HgIn4SeTeS (space group P2/m), 1 + 1 superlattice
functional: DFT-LDA
theoretical band gap: 0.0 eV

ordered Sc0.5In0.5N (space group P-421m), 2 + 2 superlattice
functional: PET-OMat-S (machine-learned potential)
formation energy per atom: -0.8 eV atom⁻¹

Ta2ZrHfCr2C6 (space group Pmn21), 2 + 2 superlattice
functional: optPBE-vdW
remark: not the ground state
magnetization M: 0.3 μB/atom

Al3CuSc2 (space group P3m1)
functional: hybrid DFT (HSE06)
theoretical band gap: 0.0 eV